First-principles data

Cu3AuIn (space group Pnma) by r2SCAN meta-GGA → bulk modulus 124 GPa